According to GGA-PBEsol, MgLaCuP2 (No. 156) has an electron effective mass of 0.47 electron masses.

According to r²SCAN, CaSc2ZrO6 (R3) has a formation energy of -3.69 eV per atom.

According to r2SCAN+D3(BJ), SnPtS3Te (No. 8) has a calculated band gap of 0.17 eV.

At the vdW-DF3-opt1 level, H5NI2 (No. 44) shows a lowest optical phonon at the zone centre (negative if imaginary) of 53.52 cm⁻¹.